* LaAuAl4 (Cmcm): r2SCAN magnitude of CQ(Au) 38.4 MHz, highest Au NQR frequency 19.4 MHz
* chalcopyrite silver indium sulfide (I-42d), single point on the r2SCAN geometry: G0W0 and the Wannier-Mott model, for the lowest exciton, which may be dark or indirect (remark: with the binding by the Wannier–Mott model) computed optical band gap 1.68 eV [expt.: band gap = 1.87 eV (tetragonal chalcopyrite)]
* BiP4O12 (C2/c): r2SCAN heat of formation -2.0 eV atom⁻¹
* pyrite-type platinum diarsenide, single point on the r2SCAN geometry: G0W0 from r2SCAN, plus r2SCAN's shift by spin-orbit coupling computed min. direct gap 1.16 eV
* Gd5Ir2 (C2/c), 193Ir Mössbauer spectrum: r2SCAN quadrupole splitting ΔEQ of Ir 2.93 mm/s, electric field gradient Vzz at Ir 17.6 ×10²¹ V/m², asymmetry parameter η of the Ir EFG tensor 0.71
* V2Fe3Co4 (C2/m): r2SCAN with spin–orbit coupling V orbital moment for magnetization along the b axis -0.028 μB, orbital contribution to the V magnetic moment with spins oriented along [0.09 0 1] -0.021 μB
* Ba2CaPd3O6 (Fmmm), temp. 300 K: r2SCAN upper cut-off frequency enclosing 50% of the integrated spectral thermal conductivity κ(ω) 153 1/cm, upper cut-off frequency enclosing 90% of the integrated spectral thermal conductivity κ(ω) 259 1/cm
* YMn2BC (Cm): r2SCAN with spin–orbit coupling magnetocrystalline anisotropy energy per unit volume 0.069 MJ/m³, magnetocrystalline anisotropy (MCA) 0.013 meV per magnetic atom
* Ti2Co3Ge (P6_3/mmc): r2SCAN with spin–orbit coupling magnetocrystalline anisotropy energy per unit volume 0.10 MJ/m³, magnetocrystalline anisotropy (MCA) 0.0098 meV per magnetic atom
* BaY2O4 (Pnma), Ba on Y's site, site 4c at 0.07 0.25 0.39, in the growth that favours it most: r2SCAN with HSE06 band edges E_form at the VBM (q = +3) 2.04 eV, E_form at the VBM (q = 0) 1.54 eV, E_form at the VBM (q = -1) 2.61 eV
* Ti2CoNi (Amm2): r2SCAN with spin–orbit coupling Co orbital moment for magnetization along the b axis 0.018 μB, orbital moment of Co for c-axis magnetisation 0.025 μB
* Si3N4(10-10) (P31c)/GeO2(10-10) (P3_121): r2SCAN+rVV10 with HSE06 band edges hole barrier from Si3N4 into GeO2 1.98 eV, electron barrier from GeO2 into Si3N4 2.69 eV
* Mg2CrNb2O8 (C2/c): r2SCAN with spin–orbit coupling magnetocrystalline anisotropy energy per unit volume 0.016 MJ/m³, magnetocrystalline anisotropy (MCA) 0.015 meV per magnetic atom
* NiRu2Al3 (Cmmm): r2SCAN lowest-energy plasmon 21.12 eV, hyperbolic bandwidth 0.00 eV
* Ba2AuTeSe5 (Cmc21): r2SCAN+rVV10 electric field gradient Vzz at Au 24.1 ×10²¹ V/m², asymmetry parameter η of the Au EFG tensor 0.52, magnitude of CQ(Au) 319 MHz, highest Au NQR frequency 167 MHz
* In8Ga3 (C2/m): r2SCAN formation energy relative to the convex hull 66 meV/atom
* CuS(0001) (P6_3/mmc)/MgCu2(111) (Fd-3m) junction: r2SCAN+rVV10 separation work 1.83 J m⁻², shortest interatomic distance across the interface 2.36 angstrom, Φ(CuS) − Φ(MgCu2) 1.52 eV
* hexagonal gallium nitride, substitutional europium on the gallium site (Eu_Ga): r2SCAN with HSE06 band edges zero-phonon line (ZPL) for hole capture at q = -1 2.63 eV, lattice reorganization energy λ (h⁺ capture, initial q = -1) 0.44 eV, average phonon energy ⟨ħω⟩ for hole trapping at a defect of charge -1 71 meV, PL band maximum ħω_max for radiative capture of a VBM hole in charge state -1 2.19 eV, PL FWHM (300 K, hole capture, initial charge -1) 0.44 eV
* Ba6GaN (R-3): r2SCAN plasma frequency ωp 0.59 eV, rms band velocity at the Fermi level 1.73 ×10⁵ m/s, resistivity–mean free path product (ρλ) 266 ×10⁻¹⁶ Ω m², smallest principal plasma frequency 0.54 eV, largest principal plasma frequency 0.69 eV, electrical resistivity times electron mean free path (ρ·λ) for transport along the best axis 207 ×10⁻¹⁶ Ω m²
* La2ZnAl2 (C2/m): r2SCAN heat of formation -0.4 eV atom⁻¹
* Ba6PdP2 (C2/m): r2SCAN+rVV10 electric field gradient Vzz at P 0.84 ×10²¹ V/m², asymmetry parameter η of the P EFG tensor 0.08
* EuGd2Te4 (P2/m): r2SCAN+U θCW -23 K
* CeAgCd2 (Fm-3m): r2SCAN mean atoms-in-molecules (AIM) basin volume for Ce 22.1 Å^3, mean atoms-in-molecules (AIM) basin volume for Ag 23.8 Å^3, mean atoms-in-molecules (AIM) basin volume for Cd 23.8 Å^3
* Ca3Al2P4 (C2/c): HSE06 with spin–orbit coupling 900 K undoped thermopower along the axis of second-highest σ 150 uV/K, zero-doping Seebeck coefficient at 900 K in the third most conductive principal direction -145 uV/K